{"compound": "Rh atom dissolved interstitially in amorphous Zr2Al2O7", "system": "charge -1, mean over cells' lowest sites", "method": "r²SCAN", "remark": "this method missed its lab check; a learned potential made the glass", "distance from Rh to its nearest atom [Å]": 2.04}
{"compound": "ordinary-density a-SiO2 from a bond-switching model, with one extra Rh atom", "system": "charge 0, mean over cells' lowest sites", "method": "r²SCAN", "remark": "this method missed its lab check; the glass is a bond-switching model", "distance from Rh to its nearest atom [Å]": 1.99}
{"compound": "Rh atom dissolved interstitially in amorphous Al2SiO5", "system": "charge -1, mean over cells' lowest sites", "method": "r²SCAN", "remark": "this method missed its lab check; a learned potential made the glass", "distance from Rh to its nearest atom [Å]": 2.05}
{"compound": "Rh atom dissolved interstitially in amorphous HfAl2O5", "system": "charge 0, mean over cells' lowest sites", "method": "r²SCAN", "remark": "this method missed its lab check; a learned potential made the glass", "distance from Rh to its nearest atom [Å]": 2.12}